{"compound": "tetragonal NiAl2O5", "space_group": "P4/mmm", "method": "r2SCAN+U", "formation enthalpy [eV per atom]": -2.1}
{"compound": "Zr2TaFe6", "space_group": "R-3m", "method": "r2SCAN", "formation enthalpy [eV per atom]": -0.1}